A15 Nb3Au, indium dopant on a gold site, 1-in-8 replacement / r2SCAN+SOC / D(E) averaged from about 0.4 eV below to about 0.4 eV above EF 1.110 states/eV per atom
TaPd (space group P4/nmm), tungsten dopant on a palladium site, x_W = 6.25% / LDA / D(E) averaged from about 0.4 eV below to about 0.4 eV above EF 0.625 states/eV per atom
PtCu6 (space group R-3), neutral O interstitial, 28-atom cell / PBEsol / D(E) averaged from about 0.4 eV below to about 0.4 eV above EF 0.317 states/eV per atom
AlNbCN (space group P3m1) / PBEsol / D(E) averaged from about 0.4 eV below to about 0.4 eV above EF 0.182 states/eV per atom
Mg2YCu2Ge2 (space group R-3m) / HSE06 / D(E) averaged from about 0.4 eV below to about 0.4 eV above EF 0.177 states/eV per atom
RhPt2Bi4 (space group C2/m), neutral bismuth vacancy defect (5-fold site), 28 atoms/cell / r2SCAN+SOC / D(E) averaged from about 0.4 eV below to about 0.4 eV above EF 0.532 states/eV per atom
Y4Ni4Ga (space group C2/m) / r2SCAN+rVV10 / D(E) averaged from about 0.4 eV below to about 0.4 eV above EF 0.796 states/eV per atom
Rh2Pt (space group P-3m1), neutral platinum vacancy defect, 27 atoms/cell / LDA / D(E) averaged from about 0.4 eV below to about 0.4 eV above EF 1.487 states/eV per atom
LaCu2GaGe (space group I4mm), tin dopant on a gallium site, 1-in-5 replacement / PBEsol / D(E) averaged from about 0.4 eV below to about 0.4 eV above EF 0.372 states/eV per atom
Pd7B3 (space group P6_3mc), carbon dopant on a boron site, 1-in-12 replacement / vdW-DF2 (remark: doubtful: this method may have relaxed the cell to another structure than the given one) / D(E) averaged from about 0.4 eV below to about 0.4 eV above EF 0.376 states/eV per atom
ordered TaAs0.4P0.6 (space group P-6m2), antimony dopant on a phosphorus site (site 2 of 2), 1-in-9 replacement / HSE12s / D(E) averaged from about 0.4 eV below to about 0.4 eV above EF 0.127 states/eV per atom
Ti3AlC (space group Pm-3m), scandium dopant on a titanium site, 1-in-24 replacement / HSE06 / D(E) averaged from about 0.4 eV below to about 0.4 eV above EF 0.442 states/eV per atom